DFT results

SnTiO3 [#74] / r2SCAN / volume: 12.1 Å³/atom
Na2PbNP [#123] / PBE / density of states within about 0.2 eV of the Fermi level: 1.084 states/eV per atom
WPb2 [#180], -2% (0001) biaxial strain / EAM (force field) / volume: 25.3 Å³/atom
La2ScTiO6 [I4/m] / PBE / density of states at the Fermi level: 0.469 states/eV per atom / spin polarisation near the Fermi level: 73.28 % / largest spin moment on one atom: 0.438 μB